DFT results

Formula & Case & Functional & Remark & Shortest Zr–O bond length [Å] & Maximum Zr–O bond length [Å] & Surface–adsorbate Zr–N bond length [Å] \\
\hline
hydroxylated (-111) face of monoclinic-phase ZrO2 bearing 4.5 bridging OH groups per square nanometer & surface Zr atom (bonded to 6 O, and to N of the adsorbate; 1.3 Å below the adsorbate-free surface's top heavy atom) beside intact adsorbed SiH(NMe2)3, surface coverage 0.75 nm⁻² & r2SCAN+rVV10 & a bond of the surface opens & 2.04 & 2.23 & 2.61 \\